Simulation summary

Ga3Al2Sb5 (Cm), neutral Al-on-Ga antisite (site 3 of 3), 30-atom cell, from the pure elements
functional: DFT-PBE
defect formation energy: -0.01 eV

MoAlB MAB phase (Cmcm)
functional: rSCAN
density of states within about 0.4 eV of the Fermi energy: 0.205 states/eV per atom

GaIn3TeSe3 (P3m1), neutral indium vacancy (VIn) (site 1 of 3), simulation box of 32 atoms
functional: PBE+D3(BJ)
remark: doubtful
net spin magnetic moment per cell: 0.456 μB
maximum atom-resolved spin moment: 0.028 μB

L12 Cu3Au
functional: DFT-PBEsol
remark: doubtful
average electron speed at the Fermi level: 8.274 10⁵ m/s